Computed values

rhombohedral Cd2 Mg1 O6 W1 in R3 by PBEsol -> ΔE$_f$ -1.89 eV per atom
monoclinic Cr3 Rb3 S5 Se1 in Cm by PBEsol -> atomic volume 21.3 A^3/atom